Simulation summary

r2SCAN+rVV10 gives KSe3 in C2 (remark: without LO-TO splitting) a top zone-centre optical mode of 258 1/cm.

r2SCAN predicts that KLiSO4 in P63 has a largest linear electro-optic coefficient of 1.36 pm/V, a maximum electro-optic figure of merit n³r of 4.42 pm/V and a largest n³r divided by the dielectric constant along the field of 0.84 pm/V.